Simulation summary

a-SiO<sub>2</sub> slab with 4.1 surface OH per nm², dicarbonyl(methylcyclopentadienyl)(nitrosyl)molybdenum adsorbed on a full inhibitor layer of acetic acid (bound by AcOH + OH* → C2H3O2* + H2O; 3.4 per nm²), less one molecule per cell,, supercell area of 1.45 nm² / ωB97M-V//r2SCAN+rVV10 (remark: not checked against measurements; one patch of a glass that a learned potential made; the slab has a lower form) / molecular adsorption energy (negative if bound) -0.86 eV
bare tungsten(110), pentakis(dimethylamido)tantalum adsorbed on a full inhibitor layer of butanethiol (bound by BuSH → C4H9S* + ½ H2; 6.1 per nm²), less one molecule per cell,, supercell area of 1.48 nm² / optB88-vdW//r2SCAN+rVV10 (remark: not checked against measurements; the reference layer relaxed to a lower form) / molecular adsorption energy (negative if bound) -0.90 eV
bare molybdenum(110), MoO2Cl2 adsorbed on a full inhibitor layer of (dimethylamino)dimethyl(octyl)silane (bound by SiMe2(nOct)(NMe2) → SiC12H28N* + ½ H2; 2.6 per nm²), supercell area of 1.54 nm² / r2SCAN+rVV10 (remark: not checked against measurements; the adsorbed precursor is ionized, so this holds only at about one per cell) / molecular adsorption energy (negative if bound) -1.38 eV
bare ruthenium(0001), tricarbonyl(trimethylenemethane)ruthenium adsorbed on a full inhibitor layer of butyl(dimethylamino)dimethylsilane (bound by SiMe2(nBu)(NMe2) → SiC8H20N* + ½ H2; 1.9 per nm²), supercell area of 1.57 nm² / r2SCAN+rVV10 (remark: not checked against measurements; it binds more strongly between the inhibitors) / molecular adsorption energy (negative if bound) -0.31 eV
β-phase Si<sub>3</sub>N<sub>4</sub> (0001) facet with areal densities [Si-H] = 6.0 nm⁻² and [NH] = 6.0 nm⁻², tricarbonyl(2,3-dimethylbutadiene)ruthenium adsorbed, supercell area of 1.50 nm² / optB88-vdW//r2SCAN+rVV10 (remark: not checked against measurements) / molecular adsorption energy (negative if bound) -0.76 eV
a-HfO<sub>2</sub> slab with 6.7 surface OH per nm², (cyclopentadienyl)tris(dimethylamido)zirconium adsorbed on a full inhibitor layer of aniline (bound by aniline + OH* → C6H6N* + H2O; 4.2 per nm²), less one molecule per cell,, supercell area of 1.19 nm² / optB88-vdW//r2SCAN+rVV10 (remark: not checked against measurements; one patch of a glass that a learned potential made) / molecular adsorption energy (negative if bound) -1.03 eV
clean TiN(100) surface, tricarbonyl(trimethylenemethane)ruthenium adsorbed on a full inhibitor layer of butanoic acid (bound by nPrCOOH → C4H7O2* + ½ H2; 5.6 per nm²), less one molecule per cell,, supercell area of 1.78 nm² / rev-vdW-DF2//r2SCAN+rVV10 (remark: not checked against measurements; its electronic state is in doubt) / molecular adsorption energy (negative if bound) -0.33 eV
bare copper(100), bis(ethylcyclopentadienyl)ruthenium adsorbed on a full inhibitor layer of aniline (bound by aniline → C6H6N* + ½ H2; 3.9 per nm²), less one molecule per cell,, supercell area of 1.01 nm² / r2SCAN+rVV10 (remark: not checked against measurements; crowded by its periodic images) / molecular adsorption energy (negative if bound) -0.95 eV